Simulation summary

AlMe2(OiPr) adsorbed on fluorinated monoclinic ZrO2(-111), with 18.0 F per nm², coverage 0.75 per nm², intact
functional: r²SCAN+rVV10
remark: the surface is metastable, as it has a lower form; a bond of the surface opens
Bader charge on the adsorbate (net, positive for electron loss): 0.26 e
vacuum-level change caused by the adsorbate: -0.49 eV

α-AlF3(11-20), reaction Al* + pyridine(g) → Al(py)* (py = pyridine) at a top Al atom (originally bonded to 5 F), 1.39 nm² cell
functional: rev-vdW-DF2//r²SCAN+rVV10
remark: not checked against measurements
reaction energy of ligand uptake: -1.87 eV

Si2Ta [P6222, #180], W_Ta defect, rich limits set by the pure elements or spontaneous vacancies, ignoring other compounds
functional: r2SCAN meta-GGA
remark: not checked against measurements
W impurity formation energy in the Ta-rich limit, referenced to bulk W: 0.73 eV
W impurity formation energy in the Si-rich limit, referenced to bulk W: -0.65 eV

2×1-reconstructed Si(001) with rebonded SB steps, otherwise H-terminated, reaction SiH3CH3(g) → SiH2CH3* + H* (dissociative adsorption) at two neighbouring rebonded atoms at a step's foot (bare Ge and bare Ge), 4.73 nm² cell
functional: r²SCAN+rVV10
remark: this method missed its lab check on barriers
energy barrier measured from the adsorbed state: 0.20 eV
apparent barrier referenced to separated reactants: -0.25 eV
ΔE‡_rev: 1.78 eV

the aqueous cleavage of the Al-As bond of AlCl2(H2O)-AsH2 (a cluster model of AlAs) by acid hydrolysis with H3O⁺, 3 further explicit waters, etchant at 1 mol/L, hydrolysis
functional: ωB97M-V/SMD//B3LYP-D4
remark: this method missed its lab check; in ωB97M-V/SMD it lies below a neighboring minimum, so is no barrier from that side; includes the metal's uptake of water; the metal may hold too few waters
Gibbs free energy change ΔG on going from the separated reactants to the second TS (Al–As scission) at 25 °C: -65.0 kJ mol⁻¹

cubic O3Y2, Si_Y defect, charge +1, on the Y site with 6 O at 2.25 to 2.33 Å, atom: Y with 6 O at 2.20 to 2.68 Å, 4.0 Å from the defect
functional: r²SCAN ΔSCF
remark: such values missed their lab check, which had only other elements
Y 3d core-level shift relative to the same site in the perfect crystal: 0.63 eV
Y 3d BE shift referenced to the mean over Y sites in the pristine host: 0.60 eV
Y 3d BE shift due to initial-state effects, relative to the same lattice site in the pristine bulk: 0.66 eV
ΔE_B(Y 3d) due to final-state effects (vs. the same site in the pristine host): -0.03 eV

amorphous SiO2 with a surface OH concentration of 4.1 × 10¹⁴ cm⁻², etch step (*O)3Si(OH) + HF(g) → (*O)2SiF(OH) + *OH (HF breaking the Si-O back bond), at a site where one Si atom starts bonded to O at 1.60, O at 1.63, O at 1.64, O at 1.64 Å, 1.45 nm² cell
functional: RPBE//r²SCAN+rVV10
remark: r2SCAN+rVV10 missed its lab check on barriers; a higher saddle may lie on the way; one patch of a glass that a learned potential made; one site of one small amorphous model; the surface is metastable, as it has a lower form
energy barrier from the adsorbed state: 1.38 eV
energy of the TS referenced to the separated reactants: 1.11 eV
activation barrier in the reverse direction: 2.16 eV

the aqueous equilibrium [Pd(H2O)4]²⁺ + C2H3O2⁻ ⇌ [Pd(C2H3O2)(H2O)3]⁺ + H2O, ligand, in any protonation state: acetate
functional: r²SCAN-D4/SMD//B3LYP-D4 with 12 explicit outer waters
remark: the same calculation in ωB97M-V/SMD missed its lab check; the method's mean absolute error on like measurements is 1.9 log units; a structure keeps a stray imaginary mode
log stability constant (log₁₀ K) at 25 °C: 7.0